crystal & symmetry & functional & V/N [A^3/atom] \\
\hline
TaCoRhZn & F-43m & r2SCAN & 14 \\
Li4YSbO6 & C2 & r2SCAN & 11 \\
Ba$_2$Pt$_4$AgSb$_3$ & P-4m2 & r2SCAN & 24 \\
NiPd$_6$Sb$_2$ & R-3m & r2SCAN & 16 \\
Rb$_2$AgRuBr$_6$ & C2/m & r2SCAN+rVV10 & 30 \\
La$_2$Pd$_2$Te & P4/mbm & r2SCAN+rVV10 & 25 \\
Rb$_2$PrGdO$_4$ & P-3m1 & r2SCAN & 18 \\
Sr2ScInSe5 & Cmc21 & r2SCAN+rVV10 & 26 \\
vergasovaite (Cu$_3$MoO$_5$(SO$_4$)) & - & r2SCAN+U & 12 \\
Ba$_2$PdPt$_3$In$_4$ & P-4m2 & r2SCAN & 25 \\
MnAl$_6$Si$_4$O$_{19}$ & P2$_1$/m & r2SCAN+U & 10 \\
RbKCoBr$_4$ & P2$_1$/m & r2SCAN+U+rVV10 & 33 \\